Calculated properties

HSE06 predicts that the S_Ge–V_Ge center in diamond-cubic Ge in Fd3̄m, No. 227 (at the measured lattice, charge +1, spin 1/2, about Cs symmetry, nucleus: Ge with 4 Ge at 2.44 to 2.47 Å, 4.19 Å from the atom with the most spin, mean of 2 alike) (remark: probably depends on the cell's size; sensitive to the k-mesh) has a net spin on the atom (in its Voronoi cell) of 0.038 electrons, a net s spin on the atom (in its PAW sphere) of 0.002 electrons, a net p spin on the atom (in its PAW sphere) of 0.021 electrons and a net d spin on the atom (in its PAW sphere) of 0.001 electrons.
r2SCAN+rVV10 gives the reaction O-H* + WF6 → O-WF5* + HF (first ligand exchange) on (001) surface of monoclinic ZrO₂, hydroxylated with 7.5 bridging OH per nm² (1.07 nm² cell) a H-F distance at the transition state (a bond that the reaction forms) of 1.12 Å, a W-O distance at the transition state (a bond that the reaction forms) of 2.01 Å, a O-H distance at the transition state (a bond that the reaction breaks) of 1.23 Å, a W-F distance at the transition state (a bond that the reaction breaks) of 2.18 Å and a lower bound on the transition state's imaginary frequency of 449 cm-1.
rev-vdW-DF2 gives a Ge adatom on bare ZrN(100) (remark: not checked against measurements; the program warned about an electronic state) an adsorption energy from the free atom (negative if bound) of -4.129 eV.
HSE06 on r2SCAN geometries gives an O atom (bonded to 1 In, 1 Ga and 1 Zn; 3.40 Å from the defect) at interstitial H (charge +1; as a hydroxyl; nearest metals Zn at 2.4 Å, Ga at 2.4 Å, In at 2.6 Å, In at 2.6 Å and In at 2.7 Å) in amorphous In-Ga-Zn oxide (In:Ga:Zn = 1:2:1) (remark: such values missed their lab check; a learned potential made the glass) a quadrupole coupling C_Q of ¹⁷O of 3.01 MHz.